{"compound": "orthorhombic scandium indium aluminum nitride ScIn2AlN4", "space_group": "Cmmm, orthorhombic", "system": "at p = 6 GPa", "method": "PBEsol", "lowest ω_opt(Γ) (< 0 if imaginary) [1/cm]": 125.6, "κ_l,avg (300 K) [W m-1 K-1]": 8.120, "lattice thermal conductivity (κ_xx + κ_yy + κ_zz)/3 at room temperature with one isotope per element [W m-1 K-1]": 8.124}
{"compound": "tetragonal CsAgH2I4", "space_group": "I422, tetragonal", "system": "cell parameters taken from CsKH2I4", "method": "PBEsol", "lowest ω_opt(Γ) (< 0 if imaginary) [1/cm]": -74.51}